HfZrO4 (Pc, no. 7), substitutional cobalt impurity at the hafnium site, total magnetization (μB): 2 for q = +1, 3 for q = 0, metastable minimum for q = 0
functional: DD-r²SCAN + one-dimensional multiphonon theory with HSE06 coupling
remark: the same atoms are lower as another defect; the carrier changes its orbital on the way; a real capture probably passes through an excited state; the host also self-traps holes; such values missed their lab check badly, and real capture can be far faster
hole capture cross section by direct multiphonon emission at 300 K for the defect in charge state 0: 9.8e-15 cm²

SiHI2 adsorbed on Si-terminated PtSi(011) (axes b < a < c) precovered with 3.8 CH2CHCH2 per nm², 1.58 nm² of surface per periodic cell
functional: rev-vdW-DF2
shortest silicon-silicon bond from adsorbate to surface: 2.37 Å
max. I-Si bond length (adsorbate): 2.50 Å
internal Si-H bond length of the adsorbate: 1.49 Å

zinc-blende InP, substitutional iodine impurity at the phosphorus site, charge state +2, free-carrier scattering neglected
functional: HSE06 (partly with r²SCAN force constants) + T-matrix and Boltzmann transport
remark: the same calculation in r2SCAN missed its lab check on dopants that give free carriers; the defect's scattering is probably a little low
defect concentration giving Δκ_L/κ_L,0 = −10% at 300 K: 7.6e+17 cm^-3
defect concentration giving Δκ_L/κ_L,0 = −50% at 300 K: 1.6e+19 cm^-3

Ta (Im-3m, no. 229), F–vacancy complex, F in 5-fold Ta coordination
functional: r²SCAN+rVV10 on rescaled r²SCAN geometries
remark: not checked against measurements
ZPE-uncorrected E_bind(F_i–vacancy) with attraction taken as positive: 1.91 eV
zero-point-corrected vacancy binding energy E_bind of interstitial F (ZPE from r2SCAN, positive when binding is favorable): 1.92 eV